Calculated properties

With DFT (r2SCAN), we obtain for substitutional F on the O site in rutile titanium dioxide a d_min(F–Ti), q = 0 of 2.09 Å and a displacement of F from the lattice site in charge state 0 of 0.03 Å.